[HSE] CaCu4In (F-43m), neutral Ca-on-In antisite defect, cell size N_atoms = 24: DOS within ~0.4 eV of EF = 0.291 states/eV per atom
[optB88-vdW] Pd2O3 (Cmmm), neutral Pd vacancy (site 2 of 3), 30-atom cell, Pd-rich (remark: doubtful: it includes the strain energy of another functional's geometry): energy of formation = 3.23 eV
[r²SCAN] Ag5ZnAs (P4/mmm): volume = 18.3 Å3/atom
[GGA-PBEsol] SrFeCoSi2 (I-4m2): ΔHf = -0.52 eV/atom
[r²SCAN] Zr5Pb3P (P63/mcm), neutral Zr vacancy (17-fold site), 36-atom cell: DOS within ~0.4 eV of EF = 0.548 states/eV per atom
[PET-OMat-S (machine-learned potential)] Cr2FeRhN (P4/mmm), neutral vacant Cr site, relative to the pure elements, supercell of 30 atoms: energy of formation = 1.19 eV
[HSE] Sn (Pa-3), (110)-oriented surface, 8.5 Å thin film (remark: doubtful: the cells may differ in a second way, such as a distortion that only some of them made, so their differences needn't come from the stated change): work function φ = 4.15 eV [experiment: Sn (I41/amd): work function 4.43 eV (contact potential difference)]
[HSE] CaP3, film, in (110) orientation,, t ≈ 11 Å, outermost P atoms replaced with As: work function φ = 4.20 eV
[PET-OMat-S (machine-learned potential)] ZrV3Mo2Ge4 (Amm2): volume = 15.6 Å3/atom
[r²SCAN] YNiGe (Pnma), neutral B interstitial, 24-atom cell, from the pure elements: energy of formation = 1.12 eV
[r2SCAN+D3(BJ)-ATM] Ba2CdTe3 (Pnma), neutral Cd vacancy, 48-atom cell, from the pure elements (remark: doubtful: it includes the strain energy of another functional's geometry): energy of formation = 2.81 eV
[GGA-PBEsol] HfCrSi (Pnma), vanadium substituting for Hf, 1-in-8 replacement: substitutional energy = 1.03 eV
[DFT-LDA] InSbTe2 (P4/mmm), neutral Sb vacancy, 32-atom cell, from the pure elements (remark: doubtful): energy of formation = 0.06 eV
[MACE-MPA-0 (machine-learned potential)] RuIr3S8 (R-3): ΔHf = -0.41 eV/atom
[HSE] TaGeSb (P4/nmm), (100)-oriented surface, 5.6 Å thin film: work function φ = 4.68 eV
[rigid-ion Morse (force field)] rutile GeO2 (P42/mnm), (100) surface, 8.9 Å film: surface energy per unit area = 2.10 J m-2
[HSE] TiCu2Al4 (R3m), (11-20) surface, 7.0 Å film (remark: doubtful: it includes the strain energy of another functional's geometry): surface energy per unit area = 1.25 J m-2
[r2SCANh] Ag2In2SeTe3 (C2), Bi substituting for Te (site 1 of 2), 1-in-12 replacement (remark: doubtful): computed max. energy gap near EF = 0.674 eV, computed energy of the lowest unoccupied state relative to the highest occupied state = 0.674 eV
[GGA-PBEsol] ZrPtNi2Pd2 (Imm2): isotropic aggregate VS = 2.713 km s⁻¹, Debye temperature (elastic) = 373.6 K
[SCAN+rVV10] RaTe (Fm-3m): volume = 46.9 Å3/atom
[MS-PBEl] Sr3Ta2TiO9 (P-3m1), neutral vacant Sr site (site 1 of 2), cell size N_atoms = 45: DOS within ~0.4 eV of EF = 0.202 states/eV per atom
[PET-MAD-S 1.6 (machine-learned potential)] Ge3Si8C (Cm), neutral vacant Ge site (next to 1 C), relative to the pure elements, supercell of 36 atoms: energy of formation = 1.22 eV
[rVV10] CaThBr6 (Pmma), two-dimensional crystal, number of layers: 2 (remark: doubtful: the cell may not be fully relaxed): valence band maximum below the vacuum level = 6.56 eV
[rev-vdW-DF2] Sr3ScTa2O9 (P-3m1), K substituting for Sr (site 2 of 2), 1-in-6 replacement (remark: doubtful: it includes the strain energy of another functional's geometry): substitutional energy = 0.74 eV